Crystal, Case, Method, Remark, Shortest bond length Hf-F [Å], Longest bond length Hf-F [Å], Shortest bond length Hf-O [Å], Longest bond length Hf-O [Å]
fluorinated (1̄11) surface of monoclinic HfO₂ with 18.3 F atoms per nm², "surface Hf atom (bonded to 4 F and 4 O; 2.3 Å below the adsorbate-free surface's top heavy atom; one of 4 alike) beside intact adsorbed NMe3, coverage 0.76 per nm²", r²SCAN+rVV10, "the surface is metastable, as it has a lower form; a bond of the surface opens", 1.90, 2.26, 2.10, 2.36